First-principles data

We ran DFT-r2SCAN on PuCuAsO in P4/nmm and found that its absolute value of the spin moment μS at the Pu site (SOC included) is 3.85 Bohr magnetons and its total ms (with SOC) is 4.19 μB per formula unit.
When monoclinic K2PuO2Cl4 in C2/m is calculated with r²SCAN+rVV10, the absolute value of the spin moment μS at the Pu site (SOC included) is 1.49 Bohr magnetons and the total ms (with SOC) is 1.87 μB per formula unit.
We ran DFT-r2SCAN on tetragonal PdPt in I41/amd and found that its absolute value of the spin moment μS at the Pd site (SOC included) is 0.21 Bohr magnetons, its absolute value of the spin moment μS at the Pt site (SOC included) is 0.30 Bohr magnetons and its total ms (with SOC) is 0.49 μB per formula unit.
When NaPuVF6 in P-31c is calculated with r²SCAN+U, the absolute value of the spin moment μS at the Pu site (SOC included) is 4.28 Bohr magnetons, the absolute value of the spin moment μS at the V site (SOC included) is 2.26 Bohr magnetons and the total ms (with SOC) is 7.86 μB per formula unit.
When monoclinic Rb2Sc2PaTe6 in C2/m is calculated with r²SCAN+rVV10, the absolute value of the spin moment μS at the Pa site (SOC included) is 0.95 Bohr magnetons and the total ms (with SOC) is 0.93 μB per formula unit.
We ran r²SCAN+rVV10 on PdCr2Te6 in P-31m and found that its absolute value of the spin moment μS at the Cr site (SOC included) is 3.06 Bohr magnetons.
We ran r²SCAN+U on tetragonal RbKNpO4 in I4mm and found that its absolute value of the spin moment μS at the Np site (SOC included) is 0.90 Bohr magnetons.
When trigonal Ba2Zn2Ga2Cr7Sn2O22 in P-3m1 is calculated with r²SCAN+U, the absolute value of the spin moment μS at the Cr site (SOC included) is 2.34 Bohr magnetons and the total ms (with SOC) is 14.00 μB per formula unit.
We ran r²SCAN+U on tetragonal Ra2GdMoO6 in I4/mmm and found that its absolute value of the spin moment μS at the Gd site (SOC included) is 6.80 Bohr magnetons and its absolute value of the spin moment μS at the Mo site (SOC included) is 0.52 Bohr magnetons.
When cubic NaBa2PuO6 in Fm-3m is calculated with r²SCAN+U, the absolute value of the spin moment μS at the Pu site (SOC included) is 1.11 Bohr magnetons.
We ran DFT-r2SCAN on monoclinic Y3CmS6 in P21/m and found that its Cm spin moment magnitude (with SOC) is 6.58 Bohr magnetons.
We ran r²SCAN+U on monoclinic Na2CaPuBr8 in P2/m and found that its absolute value of the spin moment μS at the Pu site (SOC included) is 3.84 Bohr magnetons and its total ms (with SOC) is 3.88 μB per formula unit.
We ran r²SCAN+U+rVV10 on orthorhombic VRe2O9 in Cmc21 and found that its absolute value of the spin moment μS at the V site (SOC included) is 0.67 Bohr magnetons.
We ran r²SCAN+rVV10 on trigonal RbLiNpCl6 in P-31c and found that its absolute value of the spin moment μS at the Np site (SOC included) is 2.72 Bohr magnetons and its total ms (with SOC) is 2.87 μB per formula unit.
We ran DFT-r2SCAN on tetragonal WFeRh2 in P4/mmm and found that its absolute value of the spin moment μS at the W site (SOC included) is 0.58 Bohr magnetons, its absolute value of the spin moment μS at the Fe site (SOC included) is 2.76 Bohr magnetons and its total ms (with SOC) is 1.98 μB per formula unit.
When orthorhombic Ba2MnPuS5 in Cmc21 is calculated with r²SCAN+rVV10, the absolute value of the spin moment μS at the Mn site (SOC included) is 3.98 Bohr magnetons and the absolute value of the spin moment μS at the Pu site (SOC included) is 3.81 Bohr magnetons.
When Li2CuPtO4 in P2/m is calculated with DFT-r2SCAN, the absolute value of the spin moment μS at the Cu site (SOC included) is 0.63 Bohr magnetons.
When cubic ZnCr2Te4 in Fd-3m is calculated with r²SCAN+rVV10, the absolute value of the spin moment μS at the Cr site (SOC included) is 3.12 Bohr magnetons and the total ms (with SOC) is 6.02 μB per formula unit.
We ran r²SCAN+U on BaCoTaO5 in C2/c and found that its absolute value of the spin moment μS at the Co site (SOC included) is 2.85 Bohr magnetons.
We ran DFT-r2SCAN on cubic TiCoIrZn in F-43m and found that its absolute value of the spin moment μS at the Co site (SOC included) is 1.16 Bohr magnetons.
We ran r²SCAN+U on orthorhombic CuCdPu2O8 in Cmmm and found that its absolute value of the spin moment μS at the Cu site (SOC included) is 0.62 Bohr magnetons and its absolute value of the spin moment μS at the Pu site (SOC included) is 1.77 Bohr magnetons.
When orthorhombic Hf3Mn2Ga6 in Pmmn is calculated with DFT-r2SCAN, the absolute value of the spin moment μS at the Mn site (SOC included) is 3.33 Bohr magnetons.
We ran r²SCAN+rVV10 on MnTaSe4 in C2/m and found that its absolute value of the spin moment μS at the Mn site (SOC included) is 3.72 Bohr magnetons, its absolute value of the spin moment μS at the Ta site (SOC included) is 0.19 Bohr magnetons and its total ms (with SOC) is 3.88 μB per formula unit.
When tetragonal Na4PuMo4O16 in I41/a is calculated with DFT-r2SCAN, the absolute value of the spin moment μS at the Pu site (SOC included) is 3.42 Bohr magnetons.
When PbMgMn2Cl8 in P2/m is calculated with r²SCAN+U+rVV10, the absolute value of the spin moment μS at the Mn site (SOC included) is 4.51 Bohr magnetons.
When hexagonal Co6Sn4B in P63/mmc is calculated with DFT-r2SCAN, the absolute value of the spin moment μS at the Co site (SOC included) is 0.62 Bohr magnetons.
We ran r²SCAN+U on TlCoSbF6 in P3 and found that its absolute value of the spin moment μS at the Co site (SOC included) is 2.61 Bohr magnetons and its total ms (with SOC) is 3.00 μB per formula unit.
When monoclinic Fr4CoO4 in C2/m is calculated with r²SCAN+U+rVV10, the absolute value of the spin moment μS at the Co site (SOC included) is 2.15 Bohr magnetons.
We ran DFT-r2SCAN on cubic UNi4Sn in F-43m and found that its absolute value of the spin moment μS at the U site (SOC included) is 1.48 Bohr magnetons.
We ran DFT-r2SCAN on orthorhombic ScHf3Co4 in Pmmm and found that its absolute value of the spin moment μS at the Sc site (SOC included) is 0.25 Bohr magnetons, its absolute value of the spin moment μS at the Hf site (SOC included) is 0.21 Bohr magnetons, its absolute value of the spin moment μS at the Co site (SOC included) is 1.34 Bohr magnetons and its total ms (with SOC) is 3.15 μB per formula unit.
When monoclinic Rb2NaUI6 in P21/c is calculated with r²SCAN+U, the absolute value of the spin moment μS at the U site (SOC included) is 2.76 Bohr magnetons and the total ms (with SOC) is 2.90 μB per formula unit.
When orthorhombic Cm3ReN6 in Cmc21 is calculated with DFT-r2SCAN, the Cm spin moment magnitude (with SOC) is 5.86 Bohr magnetons and the total ms (with SOC) is 18.50 μB per formula unit.